Calculated properties

- Lu₂Ge₂O₇ in #62: HSE theoretical band-gap energy 5.4 eV
- LaCuSb2 in P4/nmm: r²SCAN shear modulus μ 15 GPa, elastic modulus (E) 41 GPa
- CaRh₃Ga₂ in #191, point defect V_{Ca}×: GGA-PBEsol M_tot(with vacancy) − M_tot(pristine) 0.00 μB
- Ga₂Al₂Si₁₁C₁₁O₆ in #156: G₀W₀@r2SCAN theoretical electronic energy gap Eg in the G0W0 approximation 2.94 eV
- Ni₄GaSi₇ in #215: r²SCAN volume per atom 13 Å³ per atom
- Sr₂La₂Mg₂TaSbO₁₂ in #1, (11̄2) face: r²SCAN (remark: may be polar) surface formation energy 1.5 J/m^2
- VMnSi₄ in #181: r²SCAN enthalpy of formation -0.3 eV per atom
- BiNb₃O₉ in #11: HSE theoretical minimum direct energy gap 3.42 eV, theoretical Eg (with SOC) 3.36 eV, crystal density 6.28 g/cm³, formation energy ΔEcp relative to the most competing phases 24 meV per atom
- CdTe₂ in #205: r2SCAN+rVV10 crystal density 6.60 g/cm³, formation energy ΔEcp relative to the most competing phases 42 meV per atom, atomization energy per atom 2.40 eV per atom
- Cd2SiO4 in Fddd: HSE magnetization M 0.0 Bohr magnetons per atom
- Hf₃Os₂Ag₂ in #139: GGA-PBEsol crystal density 15.62 g/cm³, formation energy ΔEcp relative to the most competing phases 39 meV per atom, N(EF) 0.32 per eV per atom
- PbGd₁₂In₃O₂₄ in #148, (0001) face: r²SCAN (remark: may be polar) surface formation energy 1.1 J/m^2